DFT results

Q: What does r²SCAN+rVV10 give for triclinic CsSnSe2S in P-1, triclinic?
A: The E_f is -0.85 eV/atom.

Task: estimate the DFT (r2SCAN) result for orthorhombic CaCu2O4 in Pmna, orthorhombic.
Answer: E_f -1.46 eV/atom

Q: What does DFT (r2SCAN) give for A15 Nb3Te?
A: The E_f is -0.23 eV/atom.

Task: estimate the DFT (r2SCAN) result for dolomite-type BaSn(BO3)2.
Answer: E_f -2.61 eV/atom

Task: estimate the r²SCAN+rVV10 result for orthorhombic Cs2Pd3US6 in Fmmm, orthorhombic.
Answer: E_f -1.15 eV/atom

Q: What does DFT (r2SCAN) give for Na2Ba2UO2S4 in P-1?
A: The E_f is -2.33 eV/atom.

Task: estimate the DFT (r2SCAN) result for tetragonal Ce3Ni2B2N3 in I4/mmm, tetragonal.
Answer: E_f -1.23 eV/atom

Task: estimate the DFT (r2SCAN) result for triclinic Ag2Mo2O7.
Answer: E_f -1.60 eV/atom

Task: estimate the DFT (r2SCAN) result for trigonal BaMgO2 in P3121, trigonal.
Answer: E_f -2.81 eV/atom

Task: estimate the DFT (r2SCAN) result for tetragonal ZnGaAlSe4 in I-4, tetragonal.
Answer: E_f -0.88 eV/atom

Q: What does DFT (r2SCAN) give for YbCuAl in P-62m?
A: The E_f is -0.39 eV/atom.

Q: What does r²SCAN+rVV10 give for monoclinic PbS3 in P21/m, monoclinic?
A: The E_f is -0.25 eV/atom.

Q: What does r²SCAN+U give for monoclinic NaNdFeWO6 in P21, monoclinic?
A: The E_f is -2.55 eV/atom.

Q: What does DFT (r2SCAN) give for tetragonal SrAg2O4 in I41/a, tetragonal?
A: The E_f is -1.11 eV/atom.

Q: What does DFT (r2SCAN) give for rhombohedral MgB9N in R-3m, rhombohedral?
A: The E_f is -0.43 eV/atom.

Q: What does DFT (r2SCAN) give for Cu8O7 in I-4m2?
A: The E_f is -0.63 eV/atom.

Q: What does r²SCAN+U give for CaCoSi2O6 in C2/c?
A: The E_f is -2.89 eV/atom.

In the lab, MgAl2O4 (spinel, Fd-3m) shows a formation enthalpy of -2288 kJ/mol, or -3.3877 eV/atom (298 K).
Q: What does DFT (r2SCAN) give for calcium ferrite-type MgAl2O4 in Pnma?
A: The E_f is -3.16 eV/atom.

Q: What does r²SCAN+rVV10 give for monoclinic Ba2ZnBiP in P21/m, monoclinic?
A: The E_f is -1.03 eV/atom.

Q: What does DFT (r2SCAN) give for AgAlGeS4 in I-4?
A: The E_f is -0.69 eV/atom.

Q: What does r²SCAN+rVV10 give for monoclinic AgMgGaSe3 in Cm, monoclinic?
A: The E_f is -0.80 eV/atom.

Task: estimate the DFT (r2SCAN) result for tetragonal Ba2AuInO4 in P4/mmm, tetragonal.
Answer: E_f -2.10 eV/atom

Task: estimate the r²SCAN+rVV10 result for orthorhombic Ag2HgGeTe2Se2 in Fmm2, orthorhombic.
Answer: E_f -0.14 eV/atom

Q: What does DFT (r2SCAN) give for monoclinic Mg2HfO4 in C2/m, monoclinic?
A: The E_f is -3.24 eV/atom.